Task: estimate the Stillinger-Weber (force field) result for Cd<sub>3</sub>Hg<sub>3</sub>S<sub>5</sub>Se [P3m1] ((0001) in-plane biaxial strain of -2%).
Answer: strain-induced change in total energy 7.920 meV per atom and mean biaxial stress (tension positive) -2.548 GPa

Q: What does LDA give for CdZnO2 [P-4m2] (-2.4% biaxial strain in the (001) plane)?
A: The strain-induced change in total energy is 3.171 meV per atom and the mean biaxial stress (tension positive) is -1.602 GPa.

Task: estimate the rigid-ion Morse (force field) result for baddeleyite (zirconium oxide) (under uniaxial strain of -1.5% in the [010] direction).
Answer: strain-induced change in total energy 1.776 meV per atom and tension-positive uniaxial stress -2.095 GPa

Task: estimate the LDA result for Cu2InAlTe4 [I-4] (+2.4% uniaxial strain along [110]) (remark: doubtful: it includes the strain energy of another functional's geometry).
Answer: strain-induced change in total energy 5.372 meV per atom

Q: What does PBEsol give for InGaAl2O6 [Cm] (-2% uniaxial strain along [100])?
A: The strain-induced change in total energy is 2.062 meV per atom and the tension-positive uniaxial stress is -2.776 GPa.

Task: estimate the PET-OMat-S (machine-learned potential) result for LuNaO<sub>2</sub> [I4<sub>1</sub>/amd] ((001) in-plane biaxial strain of +0.75%).
Answer: strain-induced change in total energy 1.121 meV per atom and mean biaxial stress (tension positive) 1.839 GPa

Q: What does PBE give for Hf4SnGeSi2O16 [P-4m2] (+1.5% biaxial strain in the (001) plane)?
A: The strain-induced change in total energy is 5.034 meV per atom and the mean biaxial stress (tension positive) is 4.700 GPa.

Q: What does PET-OMat-S (machine-learned potential) give for Nb2CoCuSn2 [P3m1] (+1.5% uniaxial strain along [1-100])?
A: The strain-induced change in total energy is 1.527 meV per atom and the tension-positive uniaxial stress is 1.846 GPa.

Q: What does EAM (force field) give for Fe (elemental iron) [I4/mmm] (under uniaxial strain of +1.2% in the [001] direction) (remark: doubtful)?
A: The strain-induced change in total energy is 0.286 meV per atom and the tension-positive uniaxial stress is 0.667 GPa.

Task: estimate the CHGNet 0.3.0 (machine-learned potential) result for In<sub>2</sub>Ge<sub>2</sub>O<sub>7</sub> (indium digermanate) [Fd-3m] (biaxially strained by +3.6% in the (001) plane, cell otherwise fixed).
Answer: strain-induced change in total energy 32.45 meV per atom and mean biaxial stress (tension positive) 12.09 GPa

Q: What does MACE-MPA-0 (machine-learned potential) give for CaO<sub>2</sub>Sr [R-3m] (under uniaxial strain of +2.4% in the [0001] direction)?
A: The strain-induced change in total energy is 4.536 meV per atom and the tension-positive uniaxial stress is 3.865 GPa.

Q: What does MACE-MPA-0 (machine-learned potential) give for HgZnSeTe [P2] (-3% biaxial strain in the (001) plane)?
A: The strain-induced change in total energy is 8.075 meV per atom and the mean biaxial stress (tension positive) is -1.661 GPa.

Task: estimate the PET-OMat-S (machine-learned potential) result for BaSrTi2O6 [P4/mmm] (+0.5% uniaxial strain along [001]).
Answer: strain-induced change in total energy 0.217 meV per atom and tension-positive uniaxial stress 1.128 GPa

Q: What does vdW-DF-cx give for GeSi2O6 [C222] (+1.6% uniaxial strain along [001], other dimensions held)?
A: The strain-induced change in total energy is 1.885 meV per atom and the tension-positive uniaxial stress is 2.568 GPa.

Task: estimate the r²SCAN result for In<sub>6</sub>Se<sub>7</sub> [P2<sub>1</sub>/m] (under uniaxial strain of +1% in the [100] direction).
Answer: strain-induced change in total energy 0.431 meV per atom and tension-positive uniaxial stress 0.533 GPa

Q: What does PBE give for β-copper monochloride (biaxially strained by +2% in the (0001) plane, cell otherwise fixed)?
A: The strain-induced change in total energy is 4.133 meV per atom and the mean biaxial stress (tension positive) is 1.886 GPa.

Q: What does LDA give for hexagonal boron nitride (under uniaxial strain of -3% in the [1-100] direction)?
A: The strain-induced change in total energy is 21.83 meV per atom and the tension-positive uniaxial stress is -26.87 GPa.

Task: estimate the PET-MAD-S 1.6 (machine-learned potential) result for Ge<sub>5</sub>Pb [C2/m] (+3% strain along [100], no Poisson relaxation).
Answer: strain-induced change in total energy 6.481 meV per atom and tension-positive uniaxial stress 2.617 GPa

Q: What does PBE give for In$_{2}$GaAlO$_{6}$ [No. 146] (strained +1.5% in shear between [1$\bar{1}$00] and [0001])?
A: The strain-induced change in total energy is 0.545 meV per atom and the shear stress is 1.014 GPa.

Q: What does CHGNet 0.3.0 (machine-learned potential) give for AlGa<sub>3</sub>InSb<sub>5</sub> [Pm] (+3% strain along [001], no Poisson relaxation)?
A: The strain-induced change in total energy is 3.896 meV per atom and the tension-positive uniaxial stress is 1.288 GPa.

Q: What does PBEsol give for AlAs<sub>7</sub>In<sub>6</sub> [I-4m2] (under uniaxial strain of -3% in the [110] direction)?
A: The strain-induced change in total energy is 3.713 meV per atom and the tension-positive uniaxial stress is -1.407 GPa.

Q: What does PET-OMAD-S (machine-learned potential) give for SSe<sub>6</sub>Zn<sub>7</sub> [Imm2] (+2.4% strain along [100], no Poisson relaxation)?
A: The strain-induced change in total energy is 4.190 meV per atom and the tension-positive uniaxial stress is 2.516 GPa.

Q: What does PET-MAD-S 1.6 (machine-learned potential) give for LuF3 [P-3m1] (+2.4% biaxial strain in the (0001) plane)?
A: The strain-induced change in total energy is 9.935 meV per atom and the mean biaxial stress (tension positive) is 4.559 GPa.

Q: What does RPBE give for CdMg<sub>2</sub>O<sub>4</sub>Zn [P-4m2] (+2% strain along [110], no Poisson relaxation)?
A: The strain-induced change in total energy is 2.154 meV per atom and the tension-positive uniaxial stress is 2.522 GPa.

Q: What does PET-OMAD-S (machine-learned potential) give for 2H-GeSi ((0001) in-plane biaxial strain of +3%)?
A: The strain-induced change in total energy is 19.69 meV per atom and the mean biaxial stress (tension positive) is 4.729 GPa.

Q: What does PBE+D3(BJ) give for PtS2 [P-3m1] (+3% uniaxial strain along [1-100])?
A: The strain-induced change in total energy is 8.447 meV per atom and the tension-positive uniaxial stress is 5.340 GPa.

Q: What does r²SCAN give for B<sub>4</sub>Rh<sub>5</sub> [P6<sub>3</sub>/mmc] (under uniaxial strain of -1% in the [11-20] direction)?
A: The strain-induced change in total energy is 0.688 meV per atom and the tension-positive uniaxial stress is -2.020 GPa.

Q: What does GFN1-xTB (tight binding) give for Al<sub>4</sub>As<sub>3</sub>Sb [Cm] ((010) in-plane biaxial strain of +1.5%)?
A: The strain-induced change in total energy is 3.800 meV per atom and the mean biaxial stress (tension positive) is 1.767 GPa.

Q: What does r²SCAN give for TaNb2N3 [Pmn21] (-1.6% biaxial strain in the (001) plane) (remark: doubtful)?
A: The strain-induced change in total energy is 14.25 meV per atom.

Task: estimate the PBE result for NaLi2H3 [P-3m1] (+2% uniaxial strain along [11-20]).
Answer: strain-induced change in total energy 0.786 meV per atom and tension-positive uniaxial stress 1.226 GPa

Task: estimate the PET-OMat-S (machine-learned potential) result for Ta<sub>2</sub>O<sub>5</sub> (tantalum(V) oxide) [Pbam] (shear strain of +2.4% between the [100] and [010] directions).
Answer: strain-induced change in total energy 0.633 meV per atom and shear stress 0.476 GPa

Q: What does r2SCAN+D3(BJ) give for an atomically thin sheet of Bi<sub>2</sub>SeTe<sub>2</sub> (biaxial strain ε<sub>∥</sub> = +1%)?
A: The strain-induced change in total energy is 1.519 meV per atom and the average in-plane stress (tensile positive) is 0.799 N/m.